| formula | space group | functional | V/N [Å³/atom] |
|---|---|---|---|
| YPd2In3 | Immm, No. 71 | r2SCAN meta-GGA | 21.5 |